Simulation summary

Compound; Space group; System; Method; Remark; Result
TaZrS4; P2/m, No. 10; nanosheet, 1-layer; GGA-PBEsol; -; DOS near EF (about ±0.2 eV) 0.367 states/eV per atom
(010)-oriented ordered Zr0.5Ti0.5Si surface; P2_1/m, No. 11; film 5.5 angstroms in thickness; GGA-PBE; -; DOS near EF (about ±0.2 eV) 0.540 states/eV per atom
Ta2NbN3; -; (10-10) film, about 9 Å thick (on the ordered crystal's own axes), with P for the outermost N; GGA-PBEsol; -; DOS near EF (about ±0.2 eV) 0.444 states/eV per atom
(0001)-oriented D019 Mg3Sn surface; -; film 10.3 angstroms in thickness; r²SCAN; -; DOS near EF (about ±0.2 eV) 0.365 states/eV per atom
WMoIn2As2; C2/m, No. 12; -; r²SCAN; -; DOS near EF (about ±0.2 eV) 0.633 states/eV per atom
(110)-oriented Fe2PtPd surface; Pmmm, No. 47; film 8.7 angstroms in thickness; LDA; -; "DOS near EF (about ±0.2 eV) 0.974 states/eV per atom; spin polarization P close to the Fermi level -59.37 %; largest local magnetic moment (spin contribution) 2.950 μB"
CoAl6; -; (100) film, about 9 Å thick ({310} on the underlying cubic axes); GGA-PBE; -; DOS near EF (about ±0.2 eV) 0.471 states/eV per atom
AgCuAl2; P4mm; -; PBE+D3; -; DOS near EF (about ±0.2 eV) 0.362 states/eV per atom
(110)-oriented L10 NiPt surface; P4/mmm, No. 123; film 17.1 angstroms in thickness; vdW-DF-cx; -; "DOS near EF (about ±0.2 eV) 1.627 states/eV per atom; spin polarization P close to the Fermi level -45.79 %; largest local magnetic moment (spin contribution) 0.769 μB"
L10 NiZn; P4/mmm, No. 123; -; WC; -; DOS near EF (about ±0.2 eV) 0.313 states/eV per atom
(100)-oriented ordered Hf0.5Zr0.5Si surface; Pmn2_1, No. 31; film 5.6 angstroms in thickness; r²SCAN; -; DOS near EF (about ±0.2 eV) 0.347 states/eV per atom
(010)-oriented W5Mo surface; Cmmm, No. 65; film 4.5 angstroms in thickness; GGA-PBE; -; DOS near EF (about ±0.2 eV) 1.029 states/eV per atom
IrInBi; F-43m, No. 216; -; r²SCAN; -; "DOS near EF (about ±0.2 eV) 0.449 states/eV per atom; mean Fermi speed 7.194 10⁵ m/s"
(010)-oriented Fe3CoPdNi surface; Amm2, No. 38; film 5.5 angstroms in thickness; GGA-PBEsol; -; "DOS near EF (about ±0.2 eV) 1.107 states/eV per atom; spin polarization P close to the Fermi level -62.46 %; largest local magnetic moment (spin contribution) 3.029 μB"
PdSe2; Pa-3; (001) surface, 12.2 Å film; LDA; -; DOS near EF (about ±0.2 eV) 0.458 states/eV per atom
RuNiAl2; P4/mmm; (110) surface, 12.6 Å film; GGA-PBEsol; -; DOS near EF (about ±0.2 eV) 0.478 states/eV per atom
(100)-oriented TiAsTe surface; Immm, No. 71; film 3.5 angstroms in thickness; LDA; doubtful; DOS near EF (about ±0.2 eV) 0.339 states/eV per atom
(100)-oriented Cu4Al3 surface; C2/m, No. 12; film 12.7 angstroms in thickness; GGA-PBEsol; -; DOS near EF (about ±0.2 eV) 0.286 states/eV per atom
ZnSnAsSb; R3m, No. 160; -; PBE+D3(BJ); doubtful; DOS near EF (about ±0.2 eV) 0.049 states/eV per atom
(10-10)-oriented anti-CdI2-type Ta2C surface; -; film 13.4 angstroms in thickness; r²SCAN; -; DOS near EF (about ±0.2 eV) 0.559 states/eV per atom
(010)-oriented HfTa2Nb2C5 surface; Imm2, No. 44; film 4.5 angstroms in thickness; r²SCAN; doubtful: the k-mesh, or the interpolation on it, may be too coarse; DOS near EF (about ±0.2 eV) 0.342 states/eV per atom
(001)-oriented body-centered tetragonal In surface; -; film 13.6 angstroms in thickness; LDA; -; DOS near EF (about ±0.2 eV) 0.462 states/eV per atom
FeB; -; (001) thin film, roughly 7 angstroms thick; GGA-PBE; -; "DOS near EF (about ±0.2 eV) 0.818 states/eV per atom; spin polarization P close to the Fermi level -54.15 %; largest local magnetic moment (spin contribution) 1.757 μB"
(100)-oriented WMo5 surface; P2/m, No. 10; film 10.8 angstroms in thickness; r²SCAN; -; DOS near EF (about ±0.2 eV) 0.585 states/eV per atom